## bare InP(110), surface P atom (bonded to In, and to 3 O of the adsorbate; 1.9 Å below the adsorbate-free surface's top heavy atom) beside reacted O3 (split into 3 × O (on In and P)), coverage 0.68 per nm²
r2SCAN+rVV10 results
remark: other products may be lower
r(P-In): 2.52 Å
distance from P to the nearest O atom of the adsorbate: 1.54 Å
longest P–O bond length to the adsorbate: 1.58 Å